With PET-OMat-S (machine-learned potential), we obtain for Ta2WCu (Fm-3m, cubic) (remark: without LO-TO splitting) a top zone-centre optical mode of 176 cm-1.

With DFT-r2SCAN, we obtain for Ca2MnO3 (Immm) (on the lattice of Ca2CuO3) (remark: without LO-TO splitting) a top zone-centre optical mode of 662 cm-1.

With DFT-PBEsol, we obtain for Zr2PtAl3 (P3m1) (remark: without LO-TO splitting) a top zone-centre optical mode of 349 cm-1.

With SevenNet-0 (machine-learned potential), we obtain for ZrAuRh (I4mm) (remark: without LO-TO splitting) a top zone-centre optical mode of 151 cm-1.